Task: estimate the rVV10 result for monoclinic Nb1 S1 Se2 Sn2 Te3 (space group Cm).
Answer: volume 29.6 Å³ per atom

Q: What does mBEEF give for an orthorhombic In2 La1 Pd1(001) slab (space group Cmcm) (t_film = 18.7 Å)?
A: The DOS within ~0.2 eV of EF is 0.570 states/eV per atom.

Q: What does r2SCAN give for a substitutional W impurity at the Sc site (W_Sc) (next to 2 As and 3 S) in monoclinic As4 S3 Sc8 (space group C2/m) (site fraction 1/16)?
A: The unit-cell edge length a is 10.57 Å, the b-axis length is 10.59 Å, the c lattice constant is 7.470 Å, the average of the 5 shortest interatomic distances from the doping site is 2.563 Å and the change in average atomic volume is -1.609 %.

Task: estimate the PBEsol+DMFT result for a substitutional Se impurity at the Sb site (Se_Sb) in tetragonal Li1 Mn1 Sb1 (space group P4/nmm) (site fraction 1/8).
Answer: largest long-lived d-shell local moment in the paramagnetic state 4.716 μB and max. d-shell μ_inst 4.747 μB

Q: What does AM05 give for TaPtCuZn (space group F-43m)?
A: The DOS within ~0.2 eV of EF is 0.324 states/eV per atom and the average vF is 2.894 10⁵ m/s.

Q: What does HISS give for a substitutional Mn impurity at the Pt site (Mn_Pt) in trigonal Au1 Pt2 Y3 Zn3 (space group P31m) (site fraction 1/6)?
A: The DOS within ~0.4 eV of EF is 0.540 states/eV per atom, the electron spin polarization in an energy window around EF is -1.37 %, the total spin moment per cell is 3.626 μB and the maximum spin magnetic moment on a single atom is 4.521 μB.

Q: What does PBEsol give for an orthorhombic Co3 Fe2 Mn2(100) slab (space group Imm2) (t_film = 3.6 Å) (remark: doubtful)?
A: The magnetic moment per atom is 1.93 μ_B/atom.

Task: estimate the r2SCAN+SOC result for a neutral Ca interstitial (Ca_i) in tetragonal Al2 Ca1 Pd1 Pt1 (space group P4/nmm) (30-atom supercell, elemental reference states) (remark: doubtful: it includes the strain energy of another functional's geometry).
Answer: formation energy 2.80 eV

Task: estimate the r2SCAN-L result for a neutral Hf antisite on the Mg site (Hf_Mg) (site 2 of 2) in tetragonal Hf1 Mg3 Zr12 (space group P4/mmm) (32-atom supercell, elemental reference states) (remark: doubtful: it includes the strain energy of another functional's geometry).
Answer: formation energy 0.31 eV

Task: estimate the PBEsol result for rhombohedral P1 Se1 Y1 Zr1 (space group R3m).
Answer: DOS within ~0.4 eV of EF 0.339 states/eV per atom

Q: What does HSE06 give for the (100) surface of LaPdNiSb2 (space group P4/nmm) (4.6 Å film)?
A: The DOS within ~0.2 eV of EF is 0.385 states/eV per atom.

Task: estimate the LDA result for hexagonal La1 Mg1 Sn1 (space group P6_3/mmc).
Answer: DOS within ~0.4 eV of EF 0.510 states/eV per atom